Calculated properties

the metathesis reaction BBr3 + Al(CH3)3 → BBr2CH3 + Al(CH3)2Br in the gas phase was studied in transition-state theory with Eckart tunneling on PW6B95-D3(BJ)//ωB97X-D3(BJ) (remark: not checked against measurements; overstated, as the saddle lies below the reactants), where its log10 of the high-pressure-limit rate constant (cm³ molecule⁻¹ s⁻¹) at 100 °C equals -15.3, its log10 of the high-pressure-limit rate constant (cm³ molecule⁻¹ s⁻¹) at 200 °C equals -15.1, its log10 of the high-pressure-limit rate constant (cm³ molecule⁻¹ s⁻¹) at 300 °C equals -15.0 and its log10 of the high-pressure-limit rate constant (cm³ molecule⁻¹ s⁻¹) at 400 °C equals -14.9.
Within B3LYP-D4/C-PCM, the first transition state in the aqueous cleavage of the Si-O bond of Si(OH)-O at a corner of the cube Si8O12, whose other corners bear H (a cluster model of SiO2) by HF with H3O⁺ (3 further explicit waters, etchant at 1 mol/L, its parts already together, associative path; at this point: Si-F forms and H transfer) is found to have a Si–O(leaving group) distance of 1.660 Å, an absolute value of the imaginary frequency of 196 cm⁻¹, an incipient Si–F bond length of 2.236 Å and a bond angle between the attacking and departing groups of 172 degrees.
Y-doped wurtzite Al0.67Sc0.33N with Y on 16.7% of cation sites ((0001) film, ε_xx = ε_yy = +3%, single SQS cell (Al24Sc16Y8N48), single ferroelectric domain) was studied in r²SCAN+rVV10 (remark: not checked against measurements), where its e33 equals 3.95 C/m², its e31 equals -0.74 C/m², its e15 equals -0.07 C/m² and its e31,f equals -4.32 C/m².
Within DFT (r2SCAN), MgZn2-type Na2Cs (at the r2SCAN equilibrium geometry) is found to have a resistivity–mean free path product for transport along a, constant-λ approximation of 34.3 ×10⁻¹⁶ Ω m², a resistivity–mean free path product for transport along c, constant-λ approximation of 40.6 ×10⁻¹⁶ Ω m² and a ρλ product (constant mean free path, from the direction-averaged conductivity) of 36.2 ×10⁻¹⁶ Ω m².
An In atom (bonded to 5 O; to 6 O without the defect; 2.54 Å from the defect) at an O vacancy (charge 0; the missing O was bonded to 1 In, 1 Ga and 1 Zn; nearest metals Zn at 1.7 Å, Ga at 1.7 Å, In at 2.5 Å, Ga at 2.6 Å and In at 2.9 Å) in am-InGaZnO4 was studied in DFT (r2SCAN) (remark: not checked against measurements; a learned potential made the glass; includes a lasting rearrangement of the glass; with the core hole its sign may differ), where its initial-state In 1s core-level shift (CLS) from the mean In binding energy in the defect-free film equals 0.51 eV and its initial-state In 1s core-level binding energy shift relative to the same atom in the defect-free structure equals 0.47 eV.
Within optB88-vdW//rev-vdW-DF2, the 1,3-c-C6H8 adsorbate on Mo(110) (chd: 1,3-cyclohexadiene) (remark: the same calculation in rev-vdW-DF2 missed its lab check) is found to have a binding energy to the surface (negative if bound) of -2.45 eV and an E_form using CH4 gas and H2 gas as references of 4.06 eV.
the elementary step TiNF2* → TiF2* + N* over the TiN(100) facet terminated by both nitrogen and titanium was studied in rev-vdW-DF2 (remark: this method missed its lab check), where its E_a from the adsorbed reactant equals 2.73 eV.
Within ωB97M-V/C-PCM//B3LYP-D4, OH⁻ attack in aqueous solution that breaks the Si–Si bond of SiH(OH)-Si on a (100)-type edge of a ten-atom silicon cage passivated with hydrogen (microsolvated by 3 extra waters, 1 mol/L etchant, associative route) (remark: this method missed its lab check) is found to have a free energy of the product complex with respect to the isolated reactants at 25 °C of -84.6 kJ/mol.
A Ba-on-Si substitution in 3C-silicon carbide (at the chemical-potential limit giving the lowest formation energy, Δμ(Ba) = -0.53 eV, Δμ(Si) = -0.52 eV (elemental references)) was studied in r²SCAN with HSE06 band edges (remark: not converged with the cell's size; the defect may not keep this charge in a larger cell; an unsure finite-size correction; not checked against measurements), where its E_f(q = +3, E_F = E_VBM) equals 8.11 eV.
Within ωB97M-V//ωB97X-D3(BJ), the gas-phase dissociation HfCpF2 → HfCpF + F (remark: not checked against measurements; spin-contaminated) is found to have a BDE(0 K) of 6.69 eV.
polar orthorhombic (Pca21) ZrO2 with Ge on 6.25% of the cation sites (clamped to the polar phase's (001) plane at 0% biaxial strain, in its own lowest orientation, one quasi-random Zr30Ge2O64 cell) was studied in DFT-PBEsol (remark: not checked against measurements), where its total energy relative to the ferroelectric orthorhombic (Pca2_1) film equals 0.0 meV per formula unit.
Within r²SCAN+rVV10, SiMe3Cl adsorbed on fluorinated monoclinic ZrO2(-111), with 18.0 F per nm² (molecularly adsorbed at 0.75 per nm²) (remark: the surface is metastable, as it has a lower form; a bond of the surface opens) is found to have a d_min(Cl_ads-Zr_surf) of 3.03 Å, a largest Si-Cl bond length change upon adsorption of 0.064 Å and a largest Si-C bond length change upon adsorption of -0.011 Å.
Within ωB97M-V/SMD//B3LYP-D4, the third transition state in the aqueous cleavage of the Si-O bond of Si(NHSiH3)2(OH)-OSiH3 (a cluster model of silicon oxynitride) by HF (3 further explicit waters, etchant at 1 mol/L, associative path; at this point: Si-O breaks) is found to have a Si(central)–O(leaving) Wiberg index of 0.16, an IAO partial charge of the central Si of 1.86 e and a charge of the departing O atom in the intrinsic atomic orbital basis of -0.87 e.
The reaction [C4H9O3P]H* + HfCl4 → [C4H9O3P]HfCl3* + HCl at a full inhibitor layer of butylphosphonic acid (bound by BuPO3H2 + OH* → PC4H10O3* + H2O; 5.4 per nm²) on amorphous Al2O3 with 7.2 OH per nm² (1.11 nm² cell) was studied in rev-vdW-DF2//r²SCAN+rVV10 (remark: not checked against measurements; a product has no bond to the surface, and might desorb; one patch of a glass that a learned potential made; other bonds change too; the reference layer relaxed to a lower form; the slab has a lower form), where its ΔE_r for non-interacting reactants going to non-interacting products equals 0.43 eV.
Within HSE06-D3(BJ)//r²SCAN+rVV10 with a CCSD(T) cluster correction, the etch step (*O)2SiF2 + FNO(g) → (*O)SiF3 + *ONO (FNO breaking the Si-O back bond; once the site has reacted with 1 HF) on SiO2(101) surface in the α-cristobalite phase with a silanol number of 4.9 OH/nm² (single silanols) (in-plane cell area of 1.63 nm²) (remark: not checked against measurements) is found to have an adsorption energy of the pre-reaction complex (negative if exothermic) of -0.45 eV and a reaction energy from separated reactants to product of -0.15 eV.
An O atom (bonded to 3 In and 2 Zn at 2.10 to 2.29 Å) in amorphous InGaZnO_x (In/Ga/Zn molar ratio 5/1/6) (undefected host, quenched structure no. 4) was studied in r²SCAN with semicore states (remark: such values missed their lab check; a learned potential made the glass), where its electric quadrupole coupling constant C_Q of the O-17 nucleus equals -1.40 MHz.